Simulation summary

Al2CoHf [Cmcm, #63] was studied in r²SCAN, from the Fermi surface, where its ⟨ħω_p⟩ equals 3.91 eV.

Bi2O6Sr [P-31m, #162] was studied in DFT-r2SCAN (remark: no self-trapped carrier was found), where its electron self-trapping energy equals 0.00 eV and its electron self-trapping energy at a metal or metalloid site equals 0.00 eV.

Within r²SCAN+rVV10, Ga4Ti2Y [I4/mmm, #139] is found to have a bulk modulus B of 105 GPa.

A neutral N vacancy in HfTa3N6 [P21/m] (N-rich) was studied in DFT-r2SCAN, where its defect formation energy equals 1.65 eV.